{"formula": "hexagonal Sc-Ga-Bi compound Sc10Ga3Bi3", "sg": "No. 189", "xc": "DFT (r2SCAN)", "G [GPa]": 52.5, "Young's modulus (Y) [GPa]": 128, "Poisson ratio (ν)": 0.22, "mass density [g/cm3]": 5.90, "modulus of hydrostatic compression [GPa]": 74.1, "A^U": 0.07}
{"formula": "orthorhombic Ta-Pd-Pt compound TaPdPt", "sg": "No. 40", "xc": "DFT (r2SCAN)", "G [GPa]": 75.4, "Young's modulus (Y) [GPa]": 205, "Poisson ratio (ν)": 0.36, "mass density [g/cm3]": 16.7, "modulus of hydrostatic compression [GPa]": 241, "A^U": 2.6}
{"formula": "monoclinic Pd-Pt-Zn compound Pd8Pt2Zn", "sg": "No. 12", "xc": "DFT (r2SCAN)", "G [GPa]": 54.2, "Young's modulus (Y) [GPa]": 149, "Poisson ratio (ν)": 0.37, "mass density [g/cm3]": 13.3, "modulus of hydrostatic compression [GPa]": 194, "A^U": 1.3}
{"formula": "monoclinic SrPd(PO4)2", "sg": "No. 15", "xc": "DFT (r2SCAN)", "G [GPa]": 45.4, "Young's modulus (Y) [GPa]": 115, "Poisson ratio (ν)": 0.26, "mass density [g/cm3]": 4.18, "modulus of hydrostatic compression [GPa]": 72.1, "A^U": 0.87}
{"formula": "trigonal SrMg2(PO4)2", "sg": "No. 147", "xc": "DFT (r2SCAN)", "G [GPa]": 29.0, "Young's modulus (Y) [GPa]": 77.7, "Poisson ratio (ν)": 0.34, "mass density [g/cm3]": 2.91, "modulus of hydrostatic compression [GPa]": 81.4, "A^U": 0.27}
{"formula": "triclinic SrB4O6F2", "sg": "No. 2", "xc": "DFT (r2SCAN)", "G [GPa]": 24.5, "Young's modulus (Y) [GPa]": 56.2, "Poisson ratio (ν)": 0.15, "mass density [g/cm3]": 2.77, "modulus of hydrostatic compression [GPa]": 11.1, "A^U": 21}
{"formula": "tetragonal Sc-Mn-Al compound Sc4Mn3Al16", "sg": "No. 123", "xc": "DFT (r2SCAN)", "G [GPa]": 53.8, "Young's modulus (Y) [GPa]": 134, "Poisson ratio (ν)": 0.25, "mass density [g/cm3]": 3.29, "modulus of hydrostatic compression [GPa]": 88.8, "A^U": 0.19}
{"formula": "rhombohedral Zr6ON", "sg": "No. 148", "xc": "DFT (r2SCAN)", "G [GPa]": 66.8, "Young's modulus (Y) [GPa]": 173, "Poisson ratio (ν)": 0.29, "mass density [g/cm3]": 6.61, "modulus of hydrostatic compression [GPa]": 139, "A^U": 0.35}
{"formula": "orthorhombic Ca5P4 (calcium phosphide)", "sg": "No. 64", "xc": "DFT (r2SCAN)", "G [GPa]": 34.6, "Young's modulus (Y) [GPa]": 86.0, "Poisson ratio (ν)": 0.24, "mass density [g/cm3]": 2.56, "modulus of hydrostatic compression [GPa]": 55.4, "A^U": 0.41}
{"formula": "hexagonal Zr-Ni-Zn compound ZrNi2Zn", "sg": "No. 194", "xc": "DFT (r2SCAN)", "G [GPa]": 56.7, "Young's modulus (Y) [GPa]": 152, "Poisson ratio (ν)": 0.34, "mass density [g/cm3]": 7.98, "modulus of hydrostatic compression [GPa]": 158, "A^U": 0.05}
{"formula": "orthorhombic HfNbSb (hafnium niobium antimonide)", "sg": "No. 62", "xc": "DFT (r2SCAN)", "G [GPa]": 67.5, "Young's modulus (Y) [GPa]": 176, "Poisson ratio (ν)": 0.30, "mass density [g/cm3]": 10.6, "modulus of hydrostatic compression [GPa]": 148, "A^U": 0.74}
{"formula": "HfTiInC", "sg": "P-3m1", "xc": "DFT (r2SCAN)", "G [GPa]": 102, "Young's modulus (Y) [GPa]": 245, "Poisson ratio (ν)": 0.20, "mass density [g/cm3]": 8.97, "modulus of hydrostatic compression [GPa]": 136, "A^U": 0.08}
{"formula": "tetragonal Y-Pd-Cu compound YPd6Cu", "sg": "No. 123", "xc": "DFT (r2SCAN)", "G [GPa]": 43.4, "Young's modulus (Y) [GPa]": 119, "Poisson ratio (ν)": 0.37, "mass density [g/cm3]": 10.4, "modulus of hydrostatic compression [GPa]": 153, "A^U": 1.8}
{"formula": "NbCo6Ga5", "sg": "Cmmm", "xc": "DFT (r2SCAN)", "G [GPa]": 87.3, "Young's modulus (Y) [GPa]": 225, "Poisson ratio (ν)": 0.29, "mass density [g/cm3]": 9.02, "modulus of hydrostatic compression [GPa]": 179, "A^U": 0.43}
{"formula": "monoclinic C12H8Cl2N4Ni", "sg": "No. 14", "xc": "r2SCAN+rVV10", "G [GPa]": 5.4, "Young's modulus (Y) [GPa]": 14.2, "Poisson ratio (ν)": 0.32, "mass density [g/cm3]": 1.77, "modulus of hydrostatic compression [GPa]": 10.9, "A^U": 3.3}
{"formula": "monoclinic Pt-Cu-Ga compound Pt4Cu3Ga2", "sg": "No. 12", "xc": "DFT (r2SCAN)", "G [GPa]": 50.8, "Young's modulus (Y) [GPa]": 141, "Poisson ratio (ν)": 0.38, "mass density [g/cm3]": 14.9, "modulus of hydrostatic compression [GPa]": 201, "A^U": 4.7}